Calculated properties

C18H21O6P (P1) by r2SCAN+rVV10 -> minimum C–H interatomic distance 1.08 Å, minimum C–O interatomic distance 1.20 Å, closest C–C contact distance 1.36 Å, minimum P–O interatomic distance 1.47 Å